Computed values

Compound & Symmetry & Case & Theory & Remark & Result \\
\hline
SiHClBr + F channel of gas-phase SiHFClBr dissociation & - & - & B2GP-PLYP-D3(BJ)//ωB97X-D3(BJ) & not checked against measurements & bond dissociation energy D_0 6.51 eV \\
neutral Ne atom interacting with a neutral La atom in vacuum & - & lowest-lying state found, unrestricted orbitals & scalar-relativistic r²SCAN & - & ⟨S²⟩ value at R = 0.5 Å 3.76; ⟨S²⟩ value at R = 0.6 Å 3.76; ⟨S²⟩ value at R = 0.7 Å 0.76; ⟨S²⟩ value at R = 0.8 Å 1.11; ⟨S²⟩ value at R = 0.9 Å 1.34; ⟨S²⟩ value at R = 1 Å 1.43 \\
gaseous MnCl(CO)2 & - & name: dicarbonylchloromanganese & B2GP-PLYP-D3(BJ)//ωB97X-D3(BJ) & not checked against measurements; a ground state's spin is unsure; spin-contaminated & vertical detachment energy of the anion 2.06 eV \\
AlN(0001) with 3/4 ML NH$_2$ and 1/4 ML NH$_3$ on the top-layer Al atoms & - & bis(cyclopentadienyl)dimethylhafnium adsorbed, lateral cell area 1.00 nm², under 10 Pa of gas & transition-state theory on rev-vdW-DF2//r²SCAN+rVV10 & not checked against measurements; the polar slab has an unscreened field & lg θ$_{eq}$ for molecular adsorption at 250 °C, with no reactions considered -8.5 \\
O⁺ fragment ion production via e⁻ + TaO(OH) → Ta(OH) + O⁺ + 2e⁻ in the gas phase & - & - & B2GP-PLYP-D3(BJ)//ωB97X-D3(BJ) & not checked against measurements; spin-contaminated & thermochemical threshold at 0 K 21.97 eV \\
single Ga-for-Ti substitution 1.3 Å under the terminating Al plane of Al$_3$Ti(110) & - & structural relaxation displaces gallium from the site & RPBE on rescaled rev-vdW-DF2 geometries & the same calculation in rev-vdW-DF2 missed its lab check on pure metals & substitution energy of Ga for Ti (Ga referenced to gas-phase GaH$_3$ minus 3/2 H$_2$, Ti to solid Ti) 0.48 eV; ΔE$_{seg}$ (this site minus the equivalent site at 4.0 Å depth) -0.09 eV \\
the aqueous oxidation of the Si-Si bond of SiH2(OH)-SiH2CH3 (a cluster model of carbon-doped silicon) by peracetic acid & - & 3 further explicit waters, etchant at 1 mol/L, multistep oxidation & LC-ωPBE-D3(BJ)/SMD//B3LYP-D4 & this method missed its lab check; in ωB97M-V/SMD it lies below a neighboring minimum, so is no barrier from that side & ΔG(separated reactants → TS1) for Si-O formation with 2 H transfers at 25 °C 69.6 kJ mol⁻¹; relative Gibbs energy of TS2 (2 H transfers, 25 °C, separated reactants = 0) 69.0 kJ mol⁻¹ \\
Ru interstitial in a-HfSiO$_4$ & - & defect charge +2, ensemble average over cells & r²SCAN & a learned potential made the glass & Q$_{Bader}$(Ru) at the initial minimum of the migration path 1.24 e; total magnetic moment in the initial state of migration 2.7 μB; d$_{NN}$(Ru) in the initial state of migration 2.05 Å; strain energy of the glass in the initial state of migration 2.35 eV \\
β-Ga$_2$O$_3$ & C2/m & interstitial C, net magnetization 0 μB (q = 0), 1 μB (q = -1), metastable geometry for q = 0 & DD-r²SCAN & a lower electronic state was found; one vibration describes it poorly; such values missed their lab check & S (q = 0, from the q = -1 geometry) 35; 1D effective phonon energy ħΩ, charge 0, 0/-1 CCD 51 meV; 1D effective phonon energy ħΩ, charge -1, 0/-1 CCD 61 meV \\
neutral Si atom interacting with a neutral Sn atom in vacuum & - & minimum-energy electronic state among those found & scalar-relativistic r²SCAN & the basis may hold a barely bound electron too tightly & energy separation of the two lowest-lying electronic configurations found at an internuclear distance of 0.45 Å 0.01 eV \\
polar orthorhombic (Pca21) HfO2 with Ce on 6.25% of the cation sites & - & clamped to the polar phase's (111) plane at -3% biaxial strain, in its own lowest orientation, one quasi-random Hf30Ce2O64 cell & HSE06 on r²SCAN+rVV10 geometries & not checked against measurements & E$_{HOMO}$ − E$_{HOMO}$(polar Pca2_1 film), anion-aligned 0.00 eV; ΔE$_{CBM}$ vs polar Pca21 film (anion alignment) 0.00 eV \\
c-BN & - & Ta atom occupying a B lattice site, charge state 0, 2 unpaired spins, defect concentration 1e20 cm⁻³ & PBEsol (partly with r²SCAN force constants) + T-matrix and Boltzmann transport & the same calculation in r2SCAN missed its lab check; leaves out scattering by the defect's spin or reorientation; rough, as a distortion around the defect is nearly unstable; the force constants are rough & average phonon-defect relaxation rate 1/τ at 3 THz, mass mismatch only 9.6 ns⁻¹; average phonon-defect relaxation rate 1/τ at 4 THz, mass mismatch only 85 ns⁻¹; average phonon-defect relaxation rate 1/τ at 6 THz, mass mismatch only 520 ns⁻¹; average phonon-defect relaxation rate 1/τ at 8 THz, mass mismatch only 110 ns⁻¹; average phonon-defect relaxation rate 1/τ at 12 THz, mass mismatch only 54 ns⁻¹; average phonon-defect relaxation rate 1/τ at 16 THz, mass mismatch only 58 ns⁻¹ \\
hydroxylated α-cristobalite SiO$_2$(101) with 4.9 single silanols per nm² & - & reaction O-SiMe2(NMe2)* → O-SiHMe2* + MeN=CH2 (β-hydride elimination; following O-H* + SiMe2(NMe2)2 → O-SiMe2(NMe2)* + HNMe2; the grafted Si is bonded to one O of the surface), 1.63 nm² surface cell & r²SCAN+rVV10 & not checked against measurements & reaction energy to the separated products 2.42 eV; ΔE(ads. products), pre-desorption reaction energy 2.18 eV; desorption energy of the volatile product 0.24 eV \\
the gas-phase reaction Al(N(CH3)2)2Cl → AlH(N(CH3)2)Cl + CH3NCH2 & - & - & optB88-vdW//PBE0-D3(BJ) & the same calculation in ωB97M-V missed its lab check on main-group barriers & ΔH‡_298 (single step) 154.6 kJ mol⁻¹ \\
reaction Me-amd* → CH3NC(CH3)NCH2* + H* on Ru/Si-terminated CsCl-type RuSi(110) & - & Me-amd: N,N'-dimethylacetamidinate & harmonic transition-state theory on rev-vdW-DF2 & this method missed its lab check on barriers & log10(k$_f$/s⁻¹) at 200 °C 3.1; log10(k$_f$/s⁻¹) at 300 °C 4.9; log10(k$_f$/s⁻¹) at 400 °C 6.1; log10 k$_b$ (s⁻¹ per site, unit coverages) at 300 °C 7.2 \\
CH3NCH2 adsorbed on Ir(111) & - & - & detailed balance with unit sticking on optB88-vdW//rev-vdW-DF2 & the same calculation in rev-vdW-DF2 missed its lab check on binding energies & desorption rate constant at 200 °C, log10(k/s⁻¹) -1.1; desorption rate constant at 300 °C, log10(k/s⁻¹) 2.3; desorption rate constant at 400 °C, log10(k/s⁻¹) 4.6 \\